[r2SCAN+rVV10] ordered W0.25Mo0.75S0.5Te1.5 (Imm2, orthorhombic), biaxial ε_∥ = +1%, (010) plane: longest Mo–neighbour distance in the first coordination sphere = 2.745 Å, (010) out-of-plane strain = -0.525 %